Simulation summary

Calculations on Hf₆N₂TiZr (P4/mmm) (P4/mmm ordered phase, 33% dissimilar pairs) with SG4 (remark: doubtful: it includes the strain energy of another functional's geometry) yield an E − E(Fm3̄m ordering) of -7.817 meV atom⁻¹.
Calculations on CuPt₆Sb (P4/mmm) (P4/mmm ordered phase, 33% dissimilar pairs) with BLYP (remark: doubtful: it includes the strain energy of another functional's geometry) yield an E − E(Fm3̄m ordering) of -10.30 meV atom⁻¹.
With RPA@r2SCAN, we obtain for In₂PdRh (P4/mmm) (P4/mmm ordered phase, 33% dissimilar pairs) an E − E(Fm3̄m ordering) of -20.46 meV atom⁻¹.
Calculations on Co₂ScSn (P4/mmm) (P4/mmm ordered phase, 33% dissimilar pairs) with HSE06 hybrid DFT (remark: doubtful: it includes the strain energy of another functional's geometry) yield an E − E(Fm3̄m ordering) of 214.0 meV atom⁻¹.
Calculations on Ba₂MgMoO₆ (P4/mmm) (P4/mmm ordered phase, 67% dissimilar pairs) with PET-OMat-S+D3(BJ) (machine-learned potential) yield an E − E(Fm3̄m ordering) of 85.71 meV atom⁻¹.
With HSE06 hybrid DFT, we obtain for HfNbO₆Pb₂ (P4/mmm) (P4/mmm ordered phase, 33% dissimilar pairs) (remark: doubtful: it includes the strain energy of another functional's geometry) an E − E(Fm3̄m ordering) of -7.091 meV atom⁻¹.
Calculations on AlNbO₆Sr₂ (P4/mmm) (P4/mmm ordered phase, 33% dissimilar pairs) with revTPSS (remark: doubtful: it includes the strain energy of another functional's geometry) yield an E − E(Fm3̄m ordering) of 65.45 meV atom⁻¹.
Calculations on AgBiSr₂ (P4/mmm) (P4/mmm ordered phase, 67% dissimilar pairs) with PET-OMat-S (machine-learned potential) yield an E − E(Fm3̄m ordering) of 47.36 meV atom⁻¹.